1. C8H32N4O16P4 (#82), at 2 gigapascals: optB86b-vdW calculated smallest direct gap 5.780 eV
2. CdHg3S4 (P-43m), on the lattice of MgHg3S4: r2SCAN meta-GGA calculated smallest direct gap 0.257 eV